DFT results

crystal & system & method & remark & result \\
\hline
bare W(110) surface & reaction HfCp(OMe)3 → C8H13HfO3* + H* (by C-H scission; HfCp(OMe)3 = (cyclopentadienyl)trimethoxohafnium) at a full inhibitor layer of aniline (bound by aniline → C6H6N* + ½ H2; 2.7 per nm²), 1.48 nm² of surface per supercell & rev-vdW-DF2//r2SCAN+rVV10 & not checked against measurements & transition-state energy referenced to the reactants at infinite separation 0.49 eV; E_TS − E_IS, with the adsorbed state as initial state (IS) 1.24 eV; transition-state destabilization by the inhibitor (positive if raised), inhibited minus uninhibited surface at their respective best sites 3.16 eV; ΔE_r for forming the adsorbed products from the non-interacting reactants -0.80 eV \\
amorphous HfO2 with 6.7 OH per nm², carrying the product of O-H* + RuCpEt(CO)2 → O-RuEt(CO)2* + CpH & reaction RuEt(CO)2* + H2 → RuH(CO)2* + C2H6, 1.19 nm² of surface per supercell & optB88-vdW//r2SCAN+rVV10 & not checked against measurements; one patch of a glass that a learned potential made; the precursor's own reaction is doubtful & transition-state energy referenced to the reactants at infinite separation 0.58 eV; highest energy barrier from a minimum lying on the path itself 0.30 eV; ΔE_r for forming the adsorbed products from the non-interacting reactants -0.53 eV; reaction energy between isolated reactants and isolated products -0.54 eV \\